* MnAlF5 (Immm), +2.4% biaxial strain in the (100) plane: DFT (PBEsol) lowest optical phonon at the zone centre (negative if imaginary) 83.82 cm⁻¹
* Cs2Li4AsSb (Pmm2): DFT (PBEsol) lowest optical phonon at the zone centre (negative if imaginary) 30.35 cm⁻¹
* Ga₅Sc₃N₈ (P3m1): PET-OMAD-S (machine-learned potential) lowest optical phonon at the zone centre (negative if imaginary) 41.60 cm⁻¹
* CaAgTeI (R-3m): PET-OMat-S+D3(BJ) (machine-learned potential) lowest optical phonon at the zone centre (negative if imaginary) 22.23 cm⁻¹
* InGa3P2Sb2 (P-4m2), -3% biaxial strain in the (001) plane: r2SCAN meta-GGA lowest optical phonon at the zone centre (negative if imaginary) 49.76 cm⁻¹
* Cs2TaOCl5 (I4mm): r2SCAN meta-GGA lowest optical phonon at the zone centre (negative if imaginary) 15.15 cm⁻¹, mean electronic relative permittivity 2.736, long-wavelength refractive index (mean over directions) 1.654, birefringence (extraordinary less ordinary index) -0.046
* yttrium(III) selenide (Y₂Se₃) (R3̄c): DFT (PBEsol) lowest optical phonon at the zone centre (negative if imaginary) 52.30 cm⁻¹, mean electronic relative permittivity 7.445, mean lattice thermal conductivity at 300 K 2.796 W/(m K), lattice thermal conductivity across the c axis at 300 K 2.360 W/(m K), lattice thermal conductivity along the c axis at 300 K 3.668 W/(m K), mean lattice thermal conductivity at 300 K with a single isotope of each element 2.820 W/(m K)
* Sr₈RuPt₃ (Pm3̄m): HSE06 hybrid DFT lowest optical phonon at the zone centre (negative if imaginary) -42.87 cm⁻¹
* Cd₃HgZn₂Te₆ (P3m1): r2SCAN meta-GGA lowest optical phonon at the zone centre (negative if imaginary) 17.09 cm⁻¹
* SrAuSb (P-6m2): AM05 lowest optical phonon at the zone centre (negative if imaginary) 28.17 cm⁻¹
* Sc₃Ru₂In₃ (P6̄2m): DFT (PBEsol) lowest optical phonon at the zone centre (negative if imaginary) 75.83 cm⁻¹, resistivity from phonons at 300 K (in the basal plane) 40.00 μΩ cm, resistivity from phonons at 300 K (along c) 40.17 μΩ cm, electron-phonon coupling constant λ 0.682, electrons' mean free path at 300 K 4.407 nm
* MgLa₃Y₂ (P4/mmm), +0.75% [110] uniaxial strain: DFT (PBEsol) lowest optical phonon at the zone centre (negative if imaginary) 50.73 cm⁻¹